PbF2 (lead fluoride) in Fm-3m by r²SCAN -> mass density 7.84 g/cm³, E_compound − E_competing phases -196 meV per atom, cohesive energy 4.08 eV per atom [experiment: density = 7.79 g/cm³ (fluorite, 300 K, X-ray density); PbF2 (phase not stated): cohesive energy = 244.2 kcal/mol (experimental atomization energy per formula unit)]
lithium yttrium bismuth iodide Li2YBiI6 in P2_1/m by r²SCAN -> mass density 4.76 g/cm³, E_compound − E_competing phases 53 meV per atom, cohesive energy 2.94 eV per atom
TiIBr2 in Cmcm by r2SCAN+U+rVV10 -> mass density 4.49 g/cm³, E_compound − E_competing phases 51 meV per atom
DyTl intermetallic in Pm-3m by GGA-PBE -> E_f -0.34 eV per atom
lithium nickel rhodium boride Li2NiRhB in Cm by r²SCAN -> atomic volume 12.8 A^3/atom
TiCuAl2 in P4/mmm by r²SCAN -> compression modulus 127 GPa
orthorhombic magnesium silicon nitride by GGA-PBE -> atomic volume 10.8 A^3/atom
double perovskite Cs2AgAsCl6 in Fm-3m by HSE -> theoretical direct gap Eg^dir 3.25 eV